Simulation summary

Formula; Symmetry; Case; Method; Remark; Result; experiment
AlBiO3; R-3; -1.2% biaxial strain in the (0001) plane; r2SCAN+D4; -; lowest zone-center optical phonon frequency (negative if imaginary) 111.0 cm⁻¹; -
C; -; 2D sheet, -2% in-plane uniaxial strain perpendicular to the shortest lattice vector; AIREBO (force field); -; lowest zone-center optical phonon frequency (negative if imaginary) 522.1 cm⁻¹; -
BiS3Sb; -; 2D sheet, +1.6% equibiaxial in-plane strain; PET-MAD-S 1.6 (machine-learned potential); -; "elastic strain energy 2.153 meV atom⁻¹; avg. in-plane σ2D (tension > 0) 0.733 N/m"; -
orthorhombic Al4CoCu2Pt; Cmmm; under biaxial strain of +2% in the (100) plane; PBEsol; -; "longest Pt bond length in the first coordination shell 3.024 Å; lattice strain Δd/d0 of the (100) planes -2.623 %"; -
SrMg2As2; P-3m1; -; MACE-MPA-0 (machine-learned potential); -; atomic volume 25 A^3/atom; -
orthorhombic Cl2CoF2Mn; Cmmm; -; PBEsol; -; lowest zone-center optical phonon frequency (negative if imaginary) 48.56 cm⁻¹; -
cubic BaTiO3; Pm-3m; -; PBE; -; bulk modulus B 161 GPa; bulk modulus 200 GPa (cubic perovskite)
orthorhombic HfN4VZr2; Pmm2; -; PBEsol; -; "density of electronic states g(E) within roughly 0.2 eV on either side of the Fermi level 0.443 states/eV per atom; spin polarization near the Fermi level 17.91 %; highest spin moment of any atom 1.061 μB"; -
hcp Pt; P63/mmc; -; PBE+SOC; doubtful; density of electronic states g(E) within roughly 0.2 eV on either side of the Fermi level 1.671 states/eV per atom; -
cubic AlBMn3; Pm-3m; 10 GPa; LDA; -; atomic volume 11 A^3/atom; -
HfTaSi2; P4/mmm; -; MACE-MPA-0 (machine-learned potential); -; "GH 72.14 GPa; aggregate Young's modulus Y (VRH) 182.7 GPa; elastic modulus C11 221.6 GPa; elastic modulus C12 145.1 GPa; elastic modulus C13 22.31 GPa; elastic modulus C33 349.2 GPa"; -
trigonal AsBInSb; P3m1; -; PW91; -; formation energy from the elements 0.2 eV atom⁻¹; -